Computed values

Calculations on Rb2CaZnF6 in Fm-3m with PBEsol yield an electron effective mass m* of 0.49 m₀.
Calculations on Ga4Al2As5Sb in P3m1 with r2SCAN yield an electron effective mass m* of 0.15 m₀.